When CsCe(CO$_3$)$_2$ in No. 15 is calculated with r2SCAN+U, the cesium 5p occupation number per atom is 6.0, the centroid of the occupied Cs 5p PDOS (E$_{VBM}$ = 0) is -8.17 eV, the cerium 5d occupation number per atom is 1.1, the centroid of the occupied Ce 5d PDOS (E$_{VBM}$ = 0) is -5.88 eV, the cerium 4f occupation number per atom is 1.2 and the centroid of the occupied Ce 4f PDOS (E$_{VBM}$ = 0) is -0.22 eV.

When MnF$_6$ in No. 2 is calculated with HSE06, the calculated E$_{gap}$ is 1.97 eV.

When CeThSn6 in P4/mmm is calculated with r²SCAN, the thorium 5f occupation number per atom is 0.7, the band center ε_5f − E$_F$ of occupied Th states is -1.10 eV, the tin 5s occupation number per atom is 1.5, the band center ε_5s − E$_F$ of occupied Sn states is -7.12 eV, the tin 5p occupation number per atom is 2.4 and the band center ε_5p − E$_F$ of occupied Sn states is -2.93 eV.

When cubic Sr3AuN in Pm-3m, no. 221 is calculated with r2SCAN+rVV10, the ε$_2$ at 3 eV excluding the intraband (Drude) term is 6.0 and the ε$_2$ at 5 eV excluding the intraband (Drude) term is 5.5.

When Y$_3$Pd$_8$Zn in No. 160 is calculated with r²SCAN, the plasma energy is 3.13 eV, the r.m.s. Fermi speed is 4.27 ×10⁵ m/s, the product of electrical resistivity ρ and carrier mean free path λ is 22.6 ×10⁻¹⁶ Ω m², the minimum plasma frequency is 3.08 eV, the plasma frequency along the direction where it is highest is 3.16 eV and the resistivity × MFP along the best axis is 22.3 ×10⁻¹⁶ Ω m².

When ZrNi$_5$Al$_4$ in No. 123 is calculated with r²SCAN, the Zr 4d projected DOS at the Fermi level (states/eV per Zr atom) is 1.16, the Ni 3d projected DOS at the Fermi level (states/eV per Ni atom) is 0.57 and the Al 3p projected DOS at the Fermi level (states/eV per Al atom) is 0.26.

When CsInSnBr$_6$ in No. 149 is calculated with r2SCAN+rVV10, the calculated minimum direct band gap is 2.58 eV and the calculated fundamental gap including spin–orbit effects is 2.31 eV.

We ran r2SCAN+rVV10 on Rb3Bi2PuS6 in C2/m and found that its nearest-neighbour bond length d(Pu–S) is 2.82 Å, its nearest-neighbour bond length d(Bi–S) is 2.85 Å and its nearest-neighbour bond length d(Rb–S) is 3.30 Å.

We ran r2SCAN+rVV10 on TlIn$_3$Br$_8$ in No. 12 and found that its cell volume per atom is 36.8 Å³ per atom.

When KHAs2O6 in P21/c is calculated with r²SCAN, the band gap pressure coefficient is 71.8 meV/GPa, the calculated change in band gap per unit volumetric strain is -2.67 eV, the calculated slope of the minimum direct gap vs. ln(V/V$_0$) is -2.88 eV and the hydrostatic bulk modulus is 37.2 GPa.

We ran r²SCAN on MgCu$_3$Ga$_3$ in No. 148 and found that its optical absorption per unit volume of a small spherical particle in water between 400 and 700 nm is 10 μm²/μm³ and its optical absorption per unit volume of a small spherical particle in water between 700 and 1350 nm is 8.4 μm²/μm³.

We ran HSE06 on SrGd$_2$Co$_2$O$_7$ in No. 4 (remark: In HSE06's run a moment on Co fell from 1.56 to 0.14 μB. In many like cases that we examined, a state that kept its moment lay lower in HSE06, so this gap may be a higher state's, and far off) and found that its calculated E$_{gap}$ is 1.94 eV.

When Fe4Rh5Pd2 in C2/m is calculated with r²SCAN, the μ$_{0M}$ is 1.46 T and the spin polarization at the Fermi level is -61 %.

We ran r²SCAN on Aurivillius-phase Ca$_2$Bi$_4$Ti$_5$O$_{18}$ and found that its bismuth 6s occupation number per atom is 1.8, its centroid of the occupied Bi 6s PDOS (E$_{VBM}$ = 0) is -8.03 eV, its bismuth 6p occupation number per atom is 1.3, its centroid of the occupied Bi 6p PDOS (E$_{VBM}$ = 0) is -3.60 eV, its titanium 3d occupation number per atom is 2.0 and its centroid of the occupied Ti 3d PDOS (E$_{VBM}$ = 0) is -3.18 eV.

When C15H23NO5 in P1 is calculated with r2SCAN+rVV10, the hole effective mass along a is 0.99 mₑ and the hole effective mass at 7° from the normal to the ab plane is 34 mₑ.

We ran r²SCAN on K2YNb5O15 in Cmmm and found that its avg. Bader charge (K) is 0.88 e, its avg. Bader charge (Y) is 2.29 e, its avg. Bader charge (Nb) is 2.91 e and its avg. Bader charge (O) is -1.24 e.

When Ni$_5$ZnS in No. 123 is calculated with r²SCAN (remark: metallic, and in good metals electrons carry most of the heat), the bulk modulus divided by modulus of rigidity is 2.26, the P-wave velocity V$_P$ is 6.09 km s⁻¹, the transverse elastic wave velocity v$_t$ is 3.21 km s⁻¹, the Debye sound velocity v$_D$ is 3.59 km s⁻¹, the Debye temp. is 478 K and the minimum lattice contribution to the thermal conductivity is 1.4 W/m·K.

We ran r²SCAN on MgRh$_2$Bi$_2$ in No. 59 and found that its avg. Bader charge (Mg) is 1.60 e, its avg. Bader charge (Rh) is -0.97 e and its avg. Bader charge (Bi) is 0.17 e.

When Cs$_2$PbBr$_3$Cl in No. 71 is calculated with r2SCAN+rVV10, the centroid of the occupied Br 4p PDOS (E$_{VBM}$ = 0) is -1.95 eV, the chlorine 3p occupation number per atom is 5.6 and the centroid of the occupied Cl 3p PDOS (E$_{VBM}$ = 0) is -2.83 eV.

We ran r2SCAN+U on Ba$_3$CaCo$_2$O$_8$ in No. 164 and found that its ab-plane effective electron mass is 36 mₑ and its electron effective mass along c is 3.9 mₑ.

When AgTa$_3$S$_6$ in No. 193 is calculated with r²SCAN, the ε$_2$ at 3 eV excluding the intraband (Drude) term is 7.9 and the ε$_2$ at 5 eV excluding the intraband (Drude) term is 8.4.

When Ti2Nb3Mo2 in C2/m is calculated with r²SCAN (remark: metallic, and in good metals electrons carry most of the heat), the bulk modulus divided by modulus of rigidity is 4.49, the P-wave velocity V$_P$ is 5.31 km s⁻¹, the transverse elastic wave velocity v$_t$ is 2.20 km s⁻¹, the Debye sound velocity v$_D$ is 2.49 km s⁻¹, the Debye temp. is 289 K and the minimum lattice contribution to the thermal conductivity is 0.82 W/m·K.

We ran r2SCAN+U shifted to the HSE06 gap on Pb$_2$MnAlO$_2$(BO$_3$)$_2$ in No. 14 and found that its threshold energy for direct absorption of 1 per micrometer is 3.25 eV, its calculated excess of the optical onset over the energy gap is 0.23 eV, its threshold energy for direct absorption of 10 per micrometer is 3.86 eV, its direct absorption coefficient at 589 nm is 0.00 per μm and its η$_{max}$ of an ideal 0.5 μm thick solar cell (direct transitions only) is 2.4 %.

When TlCaCuCl$_4$ in No. 11 is calculated with r2SCAN+rVV10, the cell volume per atom is 24.6 Å³ per atom.